Sb₂RuFeO₆ (C2/m, No. 12) by HSE03 => magnetization M 0.6 μ_B/atom
RuNbO₄ (Cmmm, No. 65), +0.8% biaxial strain in the (100) plane by LAK => magnetization M 0.2 μ_B/atom
lanthanum iron oxide (R3̄c, No. 167), at 12 GPa by PBEsol => magnetization M 0.5 μ_B/atom; vs experimental value: LaFeO3 (orthorhombic perovskite, Pnma) at ambient pressure: saturation moment per atom = 0.0088 μB (single crystal, in a saturating field, weak ferromagnetic moment of canted antiferromagnet, bulk)
Ni₉Pt₂Mn (P4/mmm, No. 123) by LDA => magnetization M 0.8 μ_B/atom
eta carbide (Fe₂C) by PBEsol => magnetization M 1.0 μ_B/atom; vs experimental value: Fe2C (χ, C2/c): saturation moment per atom = 1.17 μB
AuBiV₂O₆ (Pmm2, No. 25) by PBE => magnetization M 0.1 μ_B/atom
CsCl-type NiMn, +1.5% shear strain between [001] and [110] by PBEsol => magnetization M 2.2 μ_B/atom
Ce₂AsO₂ (I4/mmm, No. 139) by PBEsol => magnetization M 0.2 μ_B/atom
SrPbRu₂O₆ (I4̄2m, No. 121) by RPBE => magnetization M 0.4 μ_B/atom
Sr2HfRuO6 (P4/mmm), -1.5% biaxial strain in the (110) plane by optB88-vdW => magnetization M 0.1 μ_B/atom
manganese aluminium boride MAB phase, spins ferromagnetic by r2SCAN => magnetization M 0.2 μ_B/atom
K₆Mn₂O₇ (P2₁/c, No. 14) by r2SCAN => magnetization M 0.0 μ_B/atom
FeNiB2 (Amm2), -2% uniaxial strain along [010] by r2SCAN => magnetization M 0.3 μ_B/atom
Cs₂FeP₂O₇ (Cc, No. 9) by r2SCAN => magnetization M 0.0 μ_B/atom
PtFe (Pm3̄m, No. 221), on the lattice of NiFe by LDA => magnetization M 1.1 μ_B/atom; vs experimental value: unstrained PtFe (L1_0, P4/mmm): saturation moment per atom = 1.7 μB (approximate value, magnetometry)
GdAgZrO4 (Pbcm) by PBE+U => magnetization M 1.0 μ_B/atom